First-principles data

Ru substituting for Sc at the Σ5 (210)[001] symmetric tilt grain boundary in L12 Al3Sc (one solute atom per 1.12 nm²) was studied in r²SCAN (remark: not checked against measurements), where its E_seg,min (from a substitutional site in bulk Al3Sc, negative if bound) equals -0.73 eV.